According to r2SCAN, ordered Ta0.2Nb0.8C (R-3m, no. 166) (under 6 GPa pressure) has a lattice constant a of 3.147 Å, a lattice constant c of 38.57 Å, a density of 9.226 g/cm³, a mean distance to the nearest neighbour of 2.221 Å and a mean distance from the C site to its 6 nearest neighbours of 2.226 Å.

According to PBEsol, Nb2Ag (Cmmm, no. 65) has a density of states within about 0.2 eV of the Fermi level of 0.911 states/eV per atom, a shear modulus (Hill average) of 52.14 GPa, a Young's modulus (Hill average) of 141.8 GPa, a Poisson's ratio (Hill average) of 0.360, a longitudinal speed of sound in a polycrystal of 5.020 km/s and a transverse speed of sound in a polycrystal of 2.349 km/s.

At the vdW-DF2 level, IrIn2BiO8 (Cmmm) (+1.6% biaxial strain in the (001) plane) shows a magnetic moment of 0.14 μB per atom.

At the AM05 level, ScTaCoSi2 (C2/m, no. 12) (under 8 GPa pressure) shows a density of states within about 0.2 eV of the Fermi level of 0.651 states/eV per atom.

According to TASK, BaCu2O2 (I4_1/amd, no. 141) (uniaxial strain ∥ [001]: +3%, transverse dimensions constant) has a calculated band gap of 2.39 eV.

According to rev-vdW-DF2, ordered SnSe0.5Te0.5 (Cm, no. 8) ([100] axis strained uniaxially by -1%) has a volume of 29.7 Å³ per atom.

According to rSCAN, osmium tetraoxide (I-42m, no. 121) (under 1 GPa pressure) has a calculated smallest direct gap of 3.727 eV.

According to r2SCAN+D3(BJ), C10H5Cl2NO2 (P-1, no. 2) has a calculated smallest direct gap of 2.999 eV.

According to WC, ordered Hf0.75Ti0.25O2 (R-3m, no. 166) (under 16 GPa pressure) has a hole mass (harmonic mean over directions) of 0.737 m_e.

According to PBEsol, CsKMg2BiSb (Aem2, no. 39) has an electron effective mass of 0.11 electron masses.

According to r2SCAN, ScZr2As (Cmcm, no. 63) has a formation energy of -0.81 eV per atom.

At the PBEsol level, Co2Pt2NiAl (C2/m, no. 12) (120-degree spiral spin configuration) (remark: doubtful) shows an energy relative to the parallel start of 140.8 meV per Co atom.

At the rev-vdW-DF2 level, Sc2Si4O11 (P-1, no. 2) shows an electron effective mass of 1.24 electron masses.

According to HSE06@PBE, KLiSn4Cl10 (I422, no. 97) (under 4.5 GPa pressure) has a calculated band gap of 3.56 eV.

According to r2SCAN, ordered Mn8Sn0.5Ge0.5 (C2/m, no. 12) ([010] axis strained uniaxially by +2.4%) has a lattice constant a of 8.309 Å, a lattice constant b of 7.737 Å, a lattice constant c of 6.959 Å, a density of 8.741 g/cm³, a mean distance to the nearest neighbour of 2.329 Å and a shortest distance from Ge to its first shell of neighbours of 2.558 Å.

At the WC level, C15 TaCo2 (Fd-3m, no. 227) shows a magnetic moment of 0.23 μB per atom.

At the LMBJ level, YAuSnS3 (Cmcm) (+1.5% biaxial strain in the (001) plane) shows a calculated smallest direct gap of 1.438 eV.

At the TASK level, Gd2CN2O2 (P-3m1, no. 164) shows a largest spin moment on one atom of 6.747 μB.

According to HSE06+BSE, C2H9N4O4As (Cc, no. 9) (at the lattice parameters of C2H9N4O4P) has a binding energy of the lowest direct exciton of 2.536 eV, an energy of the lowest bright exciton of 4.799 eV and a refractive index at 589 nm with excitons of 1.763.

At the r2SCAN+rVV10 level, Nb3PtS6Se2 (P3m1, no. 156) shows a density of 5.582 g/cm³, a mean distance to the nearest neighbour of 2.478 Å, a lattice constant a of 3.449 Å, a lattice constant c of 23.80 Å and a mean distance from the Nb site to its 6 nearest neighbours of 2.508 Å.

At the r2SCAN+SOC level, Au8Ag3 (C2/m, no. 12) (biaxially strained by +3% in the (001) plane, cell otherwise fixed) shows a density of states within about 0.4 eV of the Fermi level of 0.271 states/eV per atom.

According to r2SCAN, a nanosheet of niobium(IV) sulfide (uniaxial ΔL/L_0 = +2% along the in-plane direction orthogonal to a shortest lattice vector) has a lowest optical phonon at the zone centre (negative if imaginary) of 186.9 cm⁻¹.

At the PBEsol level, Y4AlBi5 (I4/m) shows a formation energy of -0.63 eV per atom.

At the r2SCAN level, MgLa2Co2 (Cmmm, no. 65) (uniaxial strain ∥ [001]: +2.4%, transverse dimensions constant) shows a magnetic moment of 0.39 μB per atom.